Within LDA, tetragonal Mn-Co-Pd compound MnCo₄Pd₄ [I4/mmm] is found to have a near-Fermi-level density of states (DOS, window half-width ≈ 0.2 eV) of 1.067 states/eV per atom, a spin polarization around the Fermi energy of -51.27 % and a maximum local spin moment of 3.296 μ_B.

Within PBEsol, tetragonal Sc-Au-Ag compound Sc₅AuAg₄ [P4/mmm] is found to have a near-Fermi-level density of states (DOS, window half-width ≈ 0.2 eV) of 0.868 states/eV per atom, a G_VRH of 31.01 GPa, a modulus of elasticity (Hill average) of 83.95 GPa, a single-crystal elastic constant C11 of 114.8 GPa, a single-crystal elastic constant C12 of 87.51 GPa and a single-crystal elastic constant C13 of 83.94 GPa.

Within optPBE-vdW, Ta5Rh [C2/m] is found to have a near-Fermi-level density of states (DOS, window half-width ≈ 0.2 eV) of 0.593 states/eV per atom.

Within r²SCAN, monoclinic Ca₂W₂N₅ (calcium tungsten nitride) [C2/m] is found to have a near-Fermi-level density of states (DOS, window half-width ≈ 0.2 eV) of 0.175 states/eV per atom.

Within r2SCAN+rVV10, V2CrS4Se2 [P3m1] is found to have a near-Fermi-level density of states (DOS, window half-width ≈ 0.2 eV) of 0.333 states/eV per atom, a spin polarization around the Fermi energy of 19.94 % and a maximum local spin moment of 2.340 μ_B.

SrIr2SiGe [I4mm] was studied in PBEsol, where its near-Fermi-level density of states (DOS, window half-width ≈ 0.2 eV) equals 0.274 states/eV per atom, its G_VRH equals 83.71 GPa, its modulus of elasticity (Hill average) equals 203.1 GPa, its single-crystal elastic constant C11 equals 262.7 GPa, its single-crystal elastic constant C12 equals 96.52 GPa and its single-crystal elastic constant C13 equals 62.60 GPa.

When unstrained FePt3 (Cu3Au type, Pm-3m) is measured, the ordered moment is 3.3 μB (for Fe, 0 K, saturation moment). tetragonal Fe-Pt compound FePt₃ [I4/mmm] (ε_biax = -0.75% in the (001) plane) was studied in r2SCAN+rVV10, where its near-Fermi-level density of states (DOS, window half-width ≈ 0.2 eV) equals 0.811 states/eV per atom, its ⟨vF⟩ equals 3.296 10⁵ m/s, its spin polarization around the Fermi energy equals -19.63 %, its maximum local spin moment equals 3.469 μ_B, its orbital moment of the most magnetic element equals 0.092 μ_B and its E_strained − E_unstrained equals 1.623 meV/atom.

Within MS-B86bl, Ta4Re3 [I4/mmm] is found to have a near-Fermi-level density of states (DOS, window half-width ≈ 0.2 eV) of 0.207 states/eV per atom.

Within r²SCAN, monoclinic HfW₂TaC₄ (hafnium tungsten tantalum carbide) [C2/m] is found to have a near-Fermi-level density of states (DOS, window half-width ≈ 0.2 eV) of 0.238 states/eV per atom.

tetragonal Y-U-Bi compound YUBi₂ [P4/mmm] was studied in LDA, where its near-Fermi-level density of states (DOS, window half-width ≈ 0.2 eV) equals 2.479 states/eV per atom, its ⟨vF⟩ equals 0.881 10⁵ m/s, its spin polarization around the Fermi energy equals 88.64 % and its maximum local spin moment equals 2.270 μ_B.

orthorhombic Ge₂NbSi₄W₂ [Fmm2] (uniaxially strained by -2.25% along [010]) was studied in WC, where its near-Fermi-level density of states (DOS, window half-width ≈ 0.2 eV) equals 0.286 states/eV per atom.

Within PBEsol, monoclinic Ag₂BaGeSSe₃ [Cm] (ε_biax = +1.5% in the (010) plane) is found to have a near-Fermi-level density of states (DOS, window half-width ≈ 0.2 eV) of 0.010 states/eV per atom, an E_strained − E_unstrained of 2.320 meV/atom and an average in-plane normal stress (+ tensile, − compressive) of 1.014 GPa.

orthorhombic Ti₂Pd₃NiGe₃ (titanium palladium nickel germanide) [Amm2] (+3% biaxial strain in (001), no Poisson relaxation) was studied in rev-vdW-DF2, where its near-Fermi-level density of states (DOS, window half-width ≈ 0.2 eV) equals 1.033 states/eV per atom.

TlFeSe2 [C2/m] (-3% uniaxial strain along [010]) was studied in HSE06 (remark: not the ground state; doubtful: this method may have relaxed the cell to another structure than the given one), where its near-Fermi-level density of states (DOS, window half-width ≈ 0.2 eV) equals 0.177 states/eV per atom.

orthorhombic Li-Cu-Ag-Zn compound LiCuAg₃Zn₄ [Imm2] (+1.5% biaxial strain in (010), no Poisson relaxation) was studied in r2SCAN+SOC, where its near-Fermi-level density of states (DOS, window half-width ≈ 0.2 eV) equals 0.260 states/eV per atom.

Within PBEsol, monoclinic Ag₂STe₂ [C2/m] (uniaxially strained by +1.5% along [010]) is found to have a near-Fermi-level density of states (DOS, window half-width ≈ 0.2 eV) of 0.434 states/eV per atom, an E_strained − E_unstrained of 0.416 meV/atom and a uniaxial normal stress (compression negative) of 0.280 GPa.

Within AM05, hexagonal Ti₂AlN (titanium aluminum nitride) [P6₃/mmc] is found to have a near-Fermi-level density of states (DOS, window half-width ≈ 0.2 eV) of 0.463 states/eV per atom.

Within HSE06, monoclinic Ir-Ru-Ni compound IrRu₄Ni₃ [P2/m] is found to have a near-Fermi-level density of states (DOS, window half-width ≈ 0.2 eV) of 0.811 states/eV per atom, a G_VRH of 162.4 GPa, a modulus of elasticity (Hill average) of 413.2 GPa, a Poisson's ratio (Voigt–Reuss–Hill average) of 0.272, a longitudinal wave velocity of the polycrystalline aggregate of 6.354 km s⁻¹ and a vt (polycrystal) of 3.554 km s⁻¹.

Within rSCAN, tetragonal V-Ni compound VNi [P4/mmm] (uniaxially strained by -1% along [001]) is found to have a near-Fermi-level density of states (DOS, window half-width ≈ 0.2 eV) of 0.923 states/eV per atom and a ⟨vF⟩ of 3.737 10⁵ m/s.

SnCd2S2Se [I4mm] (-0.75% biaxial strain in the (110) plane) was studied in HSE06, where its near-Fermi-level density of states (DOS, window half-width ≈ 0.2 eV) equals 0.078 states/eV per atom.

Within PBEsol, Fe2Co3Ga [C2/m] is found to have a near-Fermi-level density of states (DOS, window half-width ≈ 0.2 eV) of 0.761 states/eV per atom, a spin polarization around the Fermi energy of -46.22 % and a maximum local spin moment of 2.538 μ_B.

Within r²SCAN, cubic palladium monotelluride [Fm3̄m] (ε_biax = +0.5% in the (001) plane) is found to have a near-Fermi-level density of states (DOS, window half-width ≈ 0.2 eV) of 0.580 states/eV per atom, a ⟨vF⟩ of 9.923 10⁵ m/s, an E_strained − E_unstrained of 0.774 meV/atom and an average in-plane normal stress (+ tensile, − compressive) of 1.137 GPa.

Within LDA, AmP [Fm-3m] is found to have a near-Fermi-level density of states (DOS, window half-width ≈ 0.2 eV) of 1.645 states/eV per atom, a ⟨vF⟩ of 1.606 10⁵ m/s, a spin polarization around the Fermi energy of 96.53 % and a maximum local spin moment of 5.669 μ_B.

Within PBEsol, C15 LaOs₂ [Fd3̄m] is found to have a near-Fermi-level density of states (DOS, window half-width ≈ 0.2 eV) of 1.254 states/eV per atom.